Calculated properties

When K2CuVSe2S2 (space group No. 43) is calculated with HSE06, the theoretical energy band gap is 1.6 eV. When anatase titanium(IV) oxide (space group No. 141) is calculated with DD-RSH-CAM, the theoretical DD-RSH-CAM minimum direct gap minus fundamental gap is 0.40 eV. We ran r²SCAN+rVV10 on Sm6Ni15Sb10 (space group No. 176) and found that its bulk modulus is 123 GPa. When Cs3ScSi2O6F2 (space group P-3m1) is calculated with r²SCAN, the formation energy from the elements is -3.0 eV per atom. We ran r²SCAN on Ca2(BO3)Cl (space group P21/c) and found that its crystal density is 2.78 g/cm3, its decomposition energy (negative if stable) is -24 meV/atom and its cohesive energy (E_coh) is 5.97 eV per atom. When Si13C14P (space group No. 146) is calculated with r²SCAN, the photon-energy span of the optically clear window above the lowest-lying plasmon mode is 1.49 eV, the spectral width of the hyperbolic region is 0.00 eV, the C* is 9, the CIE L* is 45, the a* (redness/greenness) is -3 and the b* is -8. We ran HSE06 on PbTi3O7 (space group Cm) and found that its theoretical Eg^dir is 3.59 eV, its theoretical SOC-corrected band gap is 3.49 eV, its crystal density is 5.75 g/cm3 and its decomposition energy (negative if stable) is 67 meV/atom. Experimentally, PbTi3O7 (monoclinic, P21/m) has a density of 5790 kg/m³. We ran r²SCAN+U on SrW2O6 (space group No. 12) and found that its phonon mean free path at 50% cumulative lattice thermal conductivity at 300 K (BTE, r2SCAN+U) is 22.3 nm, its 4-phonon to total scattering rate ratio τ_4ph⁻¹/τ_tot⁻¹ for heat-carrying modes (phonon BTE, r2SCAN+U, 300 K) is 6.3 % and its normalised phonon thermal conductivity κph/κph,bulk at grain size d = 50 nm and T = 300 K (r2SCAN+U) is 65 %. When Pb7Sb2F20 (space group No. 44) is calculated with r²SCAN, of the electrons alone, at long wavelengths, the double refraction is 0.028 and the index of refraction (n) is 1.772. We ran r²SCAN+rVV10 on the (011) facet of Ge(TeO3)2 (space group No. 14) and found that its ionization energy is 6.8 eV. We ran PBEsol on SnSb2 (space group P-3m1) and found that its volume per atom is 28 Å³ per atom. We ran r²SCAN on Sc9Ti4N14 (space group P-1) and found that its crystal density is 4.38 g/cm3 and its Fermi-level density of states is 0.099 per eV per atom. We ran Boltzmann equation in r²SCAN+rVV10 on BaCu2GeSe4 (space group No. 152) and found that its off-diagonal fraction κOD/κL at 300 K (BTE, r2SCAN) is 12.31 %, its anisotropy factor κ_lat(max)/κ_lat(min) at T = 300 K from the BTE with the r2SCAN meta-GGA is 1.07, its lattice contribution to the thermal conductivity along the least conducting axis at 300 K, calculated by solving the BTE with the r²SCAN functional is 1.58 W/(m·K), its mean fractional phonon linewidth at T = 300 K from r²SCAN Boltzmann transport calculations is 3.79 % and its r2SCAN BTE lattice thermal conductivity at 300 K, averaged over x, y and z is 1.62 W/(m·K). When the (100) facet of Al4GeAs3 (space group No. 215) is calculated with r²SCAN, the work function φ is 4.6 eV. We ran r²SCAN on Be2GeO4 (space group No. 82) (temperature: 300) and found that its largest principal value of the r2SCAN BTE lattice thermal conductivity tensor at 300 K is 59.06 W/(m·K), its isotopically pure average lattice thermal conductivity at 300 K (r2SCAN, BTE) is 62.25 W/(m·K), its relative weight of four-phonon processes in the scattering of heat-conducting phonons at 300 K (r2SCAN Boltzmann transport) is 1.0 %, its phonon mean free path at which the normalized cumulative κL reaches 0.5 (BTE with r2SCAN, T = 300 K) is 218.8 nm, its κL along a at 300 K (BTE, r2SCAN) is 59.06 W/(m·K) and its phonon thermal conductivity along b at 300 K from r²SCAN Boltzmann transport calculations is 59.06 W/(m·K). We ran HSE06 on Ba3MnO4(PO4) (space group No. 160) and found that its volume per atom is 15 Å³ per atom.